Simulation summary

- SiC (silicon carbide) (P63mc), Si vacancy at the C core of the basal 90° Shockley partial, 4H polytype, Burgers vector 1/3⟨1-100⟩, line along ⟨11-20⟩, glide plane (0001), core structure: glide set, with the single-period reconstruction, one defect per 12.3 Å of line: HSE06 on r2SCAN geometries (remark: the same calculation in r2SCAN missed its lab check in Si; may include the metastable core's own relaxation; a neighbour fills the vacancy at the core or in the bulk) binding energy to the dislocation (positive = attractive) for a mid-gap Fermi level, charge state 0 at the core and +1 in the bulk 3.47 eV, binding energy to the dislocation in charge state +2 (positive = attractive) 3.05 eV
- dissociation of adsorbed C2H4 into adsorbed CH2CH and H on Mo/N-terminated β-Mo2N(001): optB88-vdW//rev-vdW-DF2 (remark: not checked against measurements) energy change of the surface reaction, each species adsorbed on its own 0.06 eV
- cubic indium phosphide (F-43m), B at the P position: r2SCAN+rVV10 with HSE06 band edges zero-phonon line for electron capture in charge state -1 0.75 eV, relaxation energy for electron capture in charge state -1 0.16 eV, ⟨ħω⟩ (e⁻ capture, initial q = -1) 34 meV, lower bound on the electron–phonon coupling strength (Huang–Rhys S) for electron capture at defect charge -1 4.8, classical electron capture barrier ΔEb (initial charge -1) 0.52 eV, emission linewidth at room temperature for electron capture by the -1 charge state 0.23 eV
- a Si dangling bond (backed by three C) near the interface of SiO2 on the polar faces of 4H-SiC (model 3), 0.6 Å into the 4H-SiC from interface 1, the Si face, (0001), of 4H-SiC against SiO2, total charge 0, reaction: Si• + H2 → Si-H + H: r2SCAN (remark: one path at one site in one model; the released atom ends up bonded, not free; the same calculation in HSE06 missed its lab check) activation energy of the reverse reaction 2.16 eV
- zincite (zinc oxide), P at the O position: r2SCAN (remark: this charge state isn't settled) Bader charge of the P atom in charge state +5 2.49 e, Bader charge of the P atom in charge state +4 2.60 e, Bader charge of the P atom in charge state 0 -0.76 e, Bader charge of the P atom in charge state -1 -0.99 e
- HfSiO4 on Si(001), O atom (bonded to 3 Hf at 2.02 to 2.33 Å; 2.8 Å into the amorphous HfSiO4 from the interface) in a stack: r2SCAN ΔSCF on HSE06 geometries (remark: atoms' shifts narrowly missed their lab check; one small model of the interface) ΔBE(O 1s) vs. the amorphous HfSiO4 interior mean -1.06 eV
- CO adsorbed on Al/Ni-terminated NiAl(110) precovered with 8.5 CO per nm², 0.94 nm² cell: optB88-vdW//rev-vdW-DF2 (remark: the same calculation in rev-vdW-DF2 missed its lab check on clean surfaces) ΔE_ads (negative for stable adsorption) -0.38 eV, E_ads − E_ads(clean surface), positive if weaker 0.85 eV
- the gas-phase dissociative ionization e⁻ + SiO(OH) → Si(OH) + O⁺ + 2 e⁻: CCSD(T)//ωB97X-D3(BJ) (remark: not checked against measurements) thermochemical onset at 0 K 19.16 eV
- the reaction IrO(chd)* → Ir(chd)* + O* on Ir(111), chd: 1,3-cyclohexadiene: rev-vdW-DF2 Ir-O separation at the saddle point for the dissociating bond 2.39 angstrom, absolute value of the transition-state imaginary frequency, frozen slab 123 cm^-1, total net Bader charge of the adsorbed species in the TS geometry -0.35 e, zero-point energy correction to the forward activation energy 0.01 eV
- amorphous multicomponent oxide with In, Ga and Zn cations in a mole ratio of 2:2:1, O atom (bonded to 1 In, 2 Ga and 1 Zn at 1.88 to 2.30 Å), defect-free, quenched sample 6: LAK on r2SCAN geometries (remark: such values missed their lab check; a learned potential made the glass) ¹⁷O QCC (C_Q) 4.42 MHz
- HF adsorbed on the clean TaC(100) surface, coverage 0.78 per nm², intact: r2SCAN+rVV10 (remark: at best metastable, as a reacted form is lower in r2SCAN+rVV10) E_def(surface) 0.04 eV, molecular deformation energy on adsorption 0.08 eV, interaction energy of adsorbate and substrate frozen in their adsorbed geometries -0.66 eV, ΔEc,nl on adsorption (nonlocal dispersion term) -0.10 eV, change in zero-point energy upon adsorption 0.04 eV, highest harmonic vibrational frequency of the adsorbate 2999 cm^-1
- RuAl (ruthenium aluminide) (Pm-3m), freestanding 1.2-nm-diameter nanowire oriented along the [110] direction, 36 atoms per repeat, as Al18Ru18: r2SCAN proportion of bulk bonds up to 3.1 Å long missing from the unrelaxed as-cut structure 22 %, share of atoms with fewer nearest neighbours than in the bulk (ideal cut) 67 %
- clean ruthenium (0001) surface, reaction [C5H9O2]* + Hf(NMe2)4 → NMe2* + [C5H9O2]Hf(NMe2)3* (Hf(NMe2)4 = tetrakis(dimethylamido)hafnium) at a full inhibitor layer of pivalic acid (bound by tBuCOOH → C5H9O2* + ½ H2; 3.8 per nm²), 1.57 nm² cell, gas at 10 Pa: transition-state theory on optB88-vdW//r2SCAN+rVV10 (remark: not checked against measurements; a chelated product may be lower; a product has no bond to the surface, and might desorb; with estimated vibrations) log10 of the site-normalized net reaction rate in s⁻¹ at 150 °C, with competing channels neglected -25.3, log10 of the site-normalized net reaction rate in s⁻¹ at 250 °C, with competing channels neglected -21.8, log10 of the site-normalized net reaction rate in s⁻¹ at 350 °C, with competing channels neglected -19.3
- methylated amorphous SiO2 (a model of SiOCH), with 2.8 Si-CH3 and 1.4 OH per nm², bis(ethylbenzene)molybdenum adsorbed, 1.45 nm² cell: r2SCAN+rVV10 (remark: not checked against measurements; one patch of a glass that a learned potential made; the slab may have a lower form) E_ads of the molecule (negative = bound) -0.90 eV
- gas-phase DEA reaction SnCl3Br + e⁻ → SnCl3 + Br⁻: B2GP-PLYP-D3(BJ)//ωB97X-D3(BJ) (remark: not checked against measurements) thermochemical onset at 0 K -0.23 eV
- H-terminated Si0.5Ge0.5(100)-(2×1) (one H per dimer atom), surface Si atom (bonded to H, Si and Ge, and to Si of the adsorbate; 0.1 Å above the adsorbate-free surface's top heavy atom) beside reacted SiH2 (inserted into a surface Ge-Si bond), coverage 0.82 per nm²: PBEsol ΔSCF on r2SCAN+rVV10 geometries (remark: its lab check passed, but had no case like this; one random arrangement of the alloy; other products may be lower) Si 2p3/2 BE (vs. E_vac of the adsorbate-free surface, one-point calibration to experiment) 104.22 eV, Si 2p3/2 CLS relative to the substrate component 0.14 eV
- SiCO glass without hydrogen (carbon content 9 at.%, represented by Si42C10O64), one NO molecule, at one cell's bottleneck, in a ring of 10 Si, 1 C and 9 O atoms, centred 2.35 Å from the nearest atom of the undisturbed glass, closest contact N to O 2.46 Å: rev-vdW-DF2 on r2SCAN+rVV10 geometries (remark: not checked against measurements; the glass is a bond-switching model; the search can miss sites where the gas takes an electron or reacts) energy barrier for permeation from the gas phase to the highest saddle point on the most favourable path through the glass 0.44 eV, migration energy Em (deepest site to the peak of the lowest-barrier path across the glass) 0.79 eV
- fluorine substituting for oxygen in amorphous indium gallium zinc oxide (In:Ga:Zn = 3:1:2), at an O site originally bonded to Ga at 1.90 Å, In at 2.04 Å, In at 2.20 Å: HSE06 (remark: a learned potential made the glass; not checked against measurements; one site in one model) E_CBM - E(+/-) -0.92 eV
- gaseous AsOF3, name: trifluorooxoarsenic: binary-encounter-Bethe (BEB) theory on Hartree-Fock orbitals with an ωB97M-V threshold (remark: not checked against measurements) maximum total electron-impact ionization cross section 6.54 Å², position of the maximum in the electron ionisation cross-section 113 eV
- BaPtIn2 (Cmcm), r2SCAN structure, axes a < c < b: r2SCAN + SOC areal ballistic conductance for transport normal to the (111) plane 0.330 ×10¹⁵ S/m²
- tetragonal pentatungsten trisilicide: r2SCAN + SOC + Boltzmann transport (remark: the same calculation in r2SCAN missed its lab check; the mean free path is too short for Boltzmann transport to be reliable) phonon-limited electrical resistivity along a at 295 K 55.7 μΩ-cm, ρph along the c axis at 295 K 76.4 μΩ-cm, orientationally averaged phonon-limited resistivity at 295 K 61.2 μΩ-cm
- gas-phase reaction Rh(MeCp)(C2H4)2 + H2 → RhH(C2H4)2 + MeCpH: CCSD(T)//PBE0-D3(BJ) (remark: not checked against measurements) reaction enthalpy at 298 K 186.1 kJ/mol
- amorphous indium-zinc oxide (1:3 In:Zn), In atom (neighbours O at 2.07, 2.22, 2.27, 2.27 and 2.37 Å; H at 1.73 Å; nearest metal Zn at 2.90 Å; 1.73 Å from the defect) at an O vacancy holding one H (charge -1; as H on metal; the missing O was bonded to 3 In and 1 Zn; nearest metals In at 1.7 Å, Zn at 2.0 Å, Zn at 2.2 Å, Zn at 2.7 Å and Zn at 3.0 Å): r2SCAN (remark: such values missed their lab check, which had only other elements; a learned potential made the glass; it may ionize in a larger cell; metals trap two of the electrons, and in HSE06 such forms are almost never as stable as charge +1) quadrupole coupling constant C_Q of ¹¹⁵In -421 MHz, asymmetry parameter η of the electric field gradient tensor 0.07
- Si(110) at 1 ML H coverage (one H on every top-layer Si), aniline adsorbed, 1.25 nm² cell: transition-state theory on rev-vdW-DF2//r2SCAN+rVV10 (remark: not checked against measurements) Arrhenius activation energy for molecular desorption (250 °C) 0.37 eV, log10 of the first-order rate constant for molecular desorption in s⁻¹ at 150 °C 12.1, log10 of the first-order rate constant for molecular desorption in s⁻¹ at 250 °C 13.0